Within DFT-PBEsol, MnP-type MoAs is found to have a density of states within about 0.4 eV of the Fermi level of 0.647 states/eV per atom, a shear modulus (Hill average) of 91.49 GPa, a Young's modulus (Hill average) of 236.8 GPa, a Poisson's ratio (Hill average) of 0.294, a longitudinal speed of sound in a polycrystal of 5.924 km/s and a transverse speed of sound in a polycrystal of 3.198 km/s.
CuAgZnGeSe4 [C2] was studied in DFT-HSE06, where its calculated band gap equals 0.74 eV.
Substitutional N on the O site (site 2 of 2) in BaSnO3 [I4/mcm] (1 in 18) was studied in DFT-HSE06, where its calculated widest gap near the Fermi level equals 1.926 eV, its calculated gap between filled and empty levels equals 1.926 eV, its net spin moment of the cell equals 1 μB and its largest spin moment on one atom equals 0.585 μB. In the lab, undoped BaSnO3 (perovskite, Pm-3m) shows a band gap of 3.1 eV.
Within DFT-r2SCAN, Ga substituting for W in a sheet of WSeTe (6.25% Ga) is found to have a density of states within about 0.4 eV of the Fermi level of 0.220 states/eV per atom.
Substitutional Te on the S site (2-fold site) in RbFeS2 [C2/m] (1 in 20) was studied in DFT-HSE06, where its calculated widest gap near the Fermi level equals 2.252 eV, its calculated gap between filled and empty levels equals 2.252 eV, its net spin moment of the cell equals 0.000 μB and its largest spin moment on one atom equals 3.461 μB.
Within DFT-HSE06, Ba substituting for Cs (18-fold site) in Cs2PdBi2 [C2/c] (1 in 12) is found to have a substitution energy of -0.17 eV.
A neutral Al vacancy (site 4 of 7) in Al7P4As3 [Cm] (42-atom cell) was studied in optB86b-vdW (remark: doubtful: the moment doesn't fit the electron count, so bands are partly filled on this k-mesh), where its net spin moment of the cell equals 2.708 μB and its largest spin moment on one atom equals 0.250 μB.
Neutral interstitial Li in SrBi2HfO6 [R3] (30-atom cell, from the pure elements) was studied in DFT-r2SCAN, where its formation energy equals 0.03 eV.
Mg3Zn2CdSe3Te3 [Cm] was studied in PBEsol+D3, where its formation energy equals -0.71 eV per atom.
Ta4C2SeS3 [Pm] was studied in DFT-r2SCAN (remark: doubtful: it includes the strain energy of another functional's geometry), where its energy of mixing from Ta2CS2 and Ta2CSe2 in the R-3m structure equals 0.306 meV/atom.
Within DFT-HSE06, the Ca3Sn (10-11) surface [P63/mmc] (8.2 Å film) is found to have a work function of 3.11 eV.
Within PET-OMat-S (machine-learned potential), TaNbMoP3 [Cm] is found to have a bulk modulus of 194 GPa.
Substitutional Ni on the Pd site (site 2 of 3) in Zr3Pd4 [R-3] (1 in 16) was studied in BEEF-vdW, where its substitution energy equals 0.80 eV.
The (0001) surface of SrAg2S2 [P-3m1] (20.7 Å film) was studied in DFT-r2SCAN, where its electron affinity equals 3.65 eV.
Within TM, the (11-20) surface of InGa2AlO6 [R-3] (10.3 Å film) is found to have an electron affinity of 5.00 eV.
A neutral Pt-on-Sc antisite defect in ScPtPdNi [Pmmm] (32-atom cell) was studied in DFT-PBEsol, where its density of states within about 0.4 eV of the Fermi level equals 0.931 states/eV per atom, its spin polarisation near the Fermi level equals -11.37 %, its net spin moment of the cell equals 2.09 μB and its largest spin moment on one atom equals 0.199 μB.
Within DFT-PBEsol, Hf2Zr2VN5 [C2/m] is found to have a magnetic moment of 0.05 μB per atom.
A neutral Ni vacancy in IrNiCu2Al4 [Cmm2] (32-atom cell) was studied in DFT-HSE06, where its density of states within about 0.4 eV of the Fermi level equals 0.229 states/eV per atom.
Neutral interstitial O in MgCu6O8 [Fm-3m] (30-atom cell, from the pure elements) was studied in DFT (LDA) (remark: doubtful: it includes the strain energy of another functional's geometry), where its formation energy equals 0.59 eV.
Cu2CdIn2Se5 [Cm] was studied in DFT-PBEsol, where its shear modulus (Hill average) equals 20.63 GPa, its Young's modulus (Hill average) equals 55.57 GPa, its Poisson's ratio (Hill average) equals 0.346, its longitudinal speed of sound in a polycrystal equals 3.901 km/s, its transverse speed of sound in a polycrystal equals 1.891 km/s and its elastic Debye temperature equals 216.8 K.
the Sc4GeS3 (100) surface [I4/mmm] (7.8 Å film) was studied in DFT-r2SCAN (remark: doubtful), where its density of states within about 0.2 eV of the Fermi level equals 0.332 states/eV per atom.
Within SevenNet-l3i5 (machine-learned potential), ordered BaY2Se1.5S1.5 [C2/m] is found to have a volume of 26.0 Å³ per atom.
Within DFT-r2SCAN, the Ca3Ir2B (100) surface [C2/c] (4.5 Å film) is found to have a mean distance to the nearest neighbour of 2.330 Å, a distance between the film's outermost nuclei of 2.827 Å and a shortest distance between two atoms of 1.912 Å.
Within r²SCAN-L, Mo5Cr4 [I4/mmm] (remark: doubtful: it includes the strain energy of another functional's geometry) is found to have a formation energy of 0.14 eV per atom.